First-principles data

DFT-r2SCAN run on alpha-quartz SiO2, bromine dopant on an oxygen site (Br_{O}), μ_tot(q = +1) = 0 μB, μ_tot(q = 0) = 1 μB (remark: one vibration describes it poorly; such values missed their lab check) finished: electron–phonon coupling strength (Huang–Rhys factor) in charge state +1, from the geometry of charge state 0 = 60, effective mode energy in charge state +1, one-dimensional +1/0 configuration coordinate = 48 meV, effective mode energy in charge state 0, one-dimensional +1/0 configuration coordinate = 46 meV, emission linewidth at 0 K for hole capture by the 0 charge state = 0.64 eV
DD-r2SCAN run on β-Si3N4 (P63/m), O on N's site, on the N site with 3 Si neighbours at a mean 1.73 Å, net spin 0 μB at charge +1 and 1 μB at charge 0 (remark: one charge is never the lowest (negative U); one vibration describes it poorly; from an extrapolated curve; such values missed their lab check) finished: electron–phonon coupling strength (Huang–Rhys factor) in charge state 0, from the geometry of charge state +1 = 72
DFT-r2SCAN run on baddeleyite-type HfO2, sulfur dopant on an oxygen site (S_{O}), 3-fold Hf-coordinated O site, mean distance 2.08 Å, total magnetic moment 0 μB for q = +8 and 1 μB for q = +7 (remark: it has rearranged away from the named sites; the same atoms are lower as another defect; one charge is never the lowest (negative U); an unsure charge correction; one vibration describes it poorly; from an extrapolated curve; such values missed their lab check) finished: electron–phonon coupling strength (Huang–Rhys factor) in charge state +8, from the geometry of charge state +7 = 85